DFT results

compound & space group & functional & remark & carrier concentration n = p in the undoped material at room temperature [per cm³] & carrier concentration n = p in the undoped material at 600 K [per cm³] & carrier concentration n = p in the undoped material at 900 K [per cm³] \\
\hline
orthorhombic lead dioxide & Pnma & HSE06+SOC & - & 1.2e+15 & 5.4e+17 & 5.2e+18 \\
Ag2CuPTe4 & I-4 & r2SCAN+SOC & The undoped crystal's own electrons and holes change the coefficient by 10 μV/K or more up to 10¹⁹ per cm³ at 300 K, up to 10²⁰ at 600 K and up to 10²⁰ at 900 K, and the second set's often at heavier doping and lower temperature too. Those values hang on the overlap, and on giving electrons and holes the same relaxation time. r2SCAN can close a real gap. HSE06 gives these bands a gap of 0.37 eV & 1.2e+19 & 3.4e+19 & 7.7e+19 \\